Computed values

## Si, germanium at an interstitial site, spin state with total moment 1 μB for defect charge +1 and 0 μB for defect charge 0, metastable form of the defect at charge 0
HSE06 results
remark: one charge is never the lowest (negative U); such values missed their lab check
E$_{rel}$ (q = +1, from the q = 0 geometry): 0.36 eV
HR factor, q = +1, starting at the q = 0 geometry: 31
effective phonon energy ħΩ in charge state +1, along the +1/0 configuration coordinate: 11 meV
effective phonon energy ħΩ in charge state 0, along the +1/0 configuration coordinate: 9 meV
emission FWHM at 0 K for hole capture in charge state 0: 0.15 eV

## monoclinic HfO2 (P21/c), Li on Hf's site, net spin 2 μB at charge +1 and 1 μB at charge 0
HISS results
remark: the same atoms are lower as another defect; from an extrapolated curve; such values missed their lab check
E$_{rel}$ (q = +1, from the q = 0 geometry): 1.58 eV
HR factor, q = +1, starting at the q = 0 geometry: 41

## beta-N$_{4}$Si$_{3}$, platinum at the silicon position, spin state with total moment 1 μB for defect charge +1 and 0 μB for defect charge 0
HISS results
remark: such values missed their lab check
E$_{rel}$ (q = +1, from the q = 0 geometry): 0.64 eV
HR factor, q = +1, starting at the q = 0 geometry: 13
effective phonon energy ħΩ in charge state +1, along the +1/0 configuration coordinate: 39 meV
E$_{rel}$ (q = 0, from the q = +1 geometry): 0.68 eV
HR factor, q = 0, starting at the q = +1 geometry: 13
effective phonon energy ħΩ in charge state 0, along the +1/0 configuration coordinate: 41 meV

## alpha-quartz O$_{2}$Si (#154), magnesium–hydrogen complex (Mg$_\text{Si}$–H$_\text{i}$), spin state with total moment 0 μB for defect charge +1 and 1 μB for defect charge 0, metastable form of the defect at charge 0
r²SCAN results
remark: it has rearranged away from the named sites; such values missed their lab check
E$_{rel}$ (q = 0, from the q = +1 geometry): 4.52 eV

## 4H-CSi, titanium at an interstitial site, spin state with total moment 0 μB for defect charge +4 and 1 μB for defect charge +3
HSE06 results
remark: an unsure charge correction; such values missed their lab check
E$_{rel}$ (q = +4, from the q = +3 geometry): 0.45 eV
HR factor, q = +4, starting at the q = +3 geometry: 8.2
effective phonon energy ħΩ in charge state +4, along the +4/+3 configuration coordinate: 48 meV
E$_{rel}$ (q = +3, from the q = +4 geometry): 0.47 eV
HR factor, q = +3, starting at the q = +4 geometry: 8.4
effective phonon energy ħΩ in charge state +3, along the +4/+3 configuration coordinate: 49 meV

## α-Al2O3 (R-3c), Rh on Al's site, net spin 0 μB at charge 0 and 1 μB at charge -1
HISS results
remark: such values missed their lab check
E$_{rel}$ (q = 0, from the q = -1 geometry): 1.65 eV
HR factor, q = 0, starting at the q = -1 geometry: 22
effective phonon energy ħΩ in charge state 0, along the 0/-1 configuration coordinate: 70 meV
E$_{rel}$ (q = -1, from the q = 0 geometry): 1.71 eV
HR factor, q = -1, starting at the q = 0 geometry: 24
effective phonon energy ħΩ in charge state -1, along the 0/-1 configuration coordinate: 65 meV

## wurtzite GaN (P63mc), Re on Ga's site, net spin 1 μB at charge +3 and 2 μB at charge +2
HSE06 results
remark: such values missed their lab check
E$_{rel}$ (q = +3, from the q = +2 geometry): 0.61 eV
HR factor, q = +3, starting at the q = +2 geometry: 11
effective phonon energy ħΩ in charge state +3, along the +3/+2 configuration coordinate: 49 meV
E$_{rel}$ (q = +2, from the q = +3 geometry): 0.62 eV
HR factor, q = +2, starting at the q = +3 geometry: 11
effective phonon energy ħΩ in charge state +2, along the +3/+2 configuration coordinate: 50 meV

## GaInO$_{4}$Zn (#10), nitrogen at the oxygen position, ordered cations, at the O site with nearest neighbours 3 In + 1 Zn (d$_{avg}$ = 2.12 Å), spin moment 0 μB in the +5 charge state and 1 μB in the +4 charge state
DD-r2SCAN results
remark: it has rearranged away from the named sites; an unsure charge correction; such values missed their lab check
E$_{rel}$ (q = +5, from the q = +4 geometry): 1.53 eV
HR factor, q = +5, starting at the q = +4 geometry: 47
effective phonon energy ħΩ in charge state +5, along the +5/+4 configuration coordinate: 29 meV
E$_{rel}$ (q = +4, from the q = +5 geometry): 1.68 eV
HR factor, q = +4, starting at the q = +5 geometry: 51
effective phonon energy ħΩ in charge state +4, along the +5/+4 configuration coordinate: 30 meV

## baddeleyite (O$_{2}$Zr), chromium at the zirconium position, spin state with total moment 0 μB for defect charge +2 and 1 μB for defect charge +1
HISS results
remark: the same atoms are lower as another defect; the spin is unsure; a lower electronic state was found; such values missed their lab check
E$_{rel}$ (q = +2, from the q = +1 geometry): 1.33 eV
HR factor, q = +2, starting at the q = +1 geometry: 30
effective phonon energy ħΩ in charge state +2, along the +2/+1 configuration coordinate: 39 meV
E$_{rel}$ (q = +1, from the q = +2 geometry): 1.40 eV
HR factor, q = +1, starting at the q = +2 geometry: 44
effective phonon energy ħΩ in charge state +1, along the +2/+1 configuration coordinate: 27 meV

## beta-Ga$_{2}$O$_{3}$, oxygen monovacancy, on O bonded to 3 Ga at 1.91 Å on average, magnetization 1 μB per cell at charge +1 and 0 μB per cell at charge 0, not the lowest-energy form at charge 0
DD-r2SCAN results
remark: one charge is never the lowest (negative U); such values missed their lab check
E$_{rel}$ (q = +1, from the q = 0 geometry): 1.45 eV
HR factor, q = +1, starting at the q = 0 geometry: 51
effective phonon energy ħΩ in charge state +1, along the +1/0 configuration coordinate: 25 meV
E$_{rel}$ (q = 0, from the q = +1 geometry): 1.29 eV
HR factor, q = 0, starting at the q = +1 geometry: 43
effective phonon energy ħΩ in charge state 0, along the +1/0 configuration coordinate: 25 meV

## CuAu-I ordered InGaAs2 (P-4m2), vacancy of Ga, net spin 0 μB at charge -1 and 1 μB at charge -2
r²SCAN results
remark: the spin is unsure; may be a broken-symmetry spin state; depends on the cell's size; from an extrapolated curve; such values missed their lab check
E$_{rel}$ (q = -1, from the q = -2 geometry): 0.08 eV
HR factor, q = -1, starting at the q = -2 geometry: 8.2

## HfO$_{4}$Zr (#7), copper at the hafnium position, spin state with total moment 4 μB for defect charge +1 and 3 μB for defect charge 0
HISS results
remark: one charge is never the lowest (negative U); the same atoms are lower as another defect; the spin is unsure; such values missed their lab check
E$_{rel}$ (q = +1, from the q = 0 geometry): 1.18 eV
HR factor, q = +1, starting at the q = 0 geometry: 36
effective phonon energy ħΩ in charge state +1, along the +1/0 configuration coordinate: 28 meV
E$_{rel}$ (q = 0, from the q = +1 geometry): 1.10 eV
HR factor, q = 0, starting at the q = +1 geometry: 32
effective phonon energy ħΩ in charge state 0, along the +1/0 configuration coordinate: 29 meV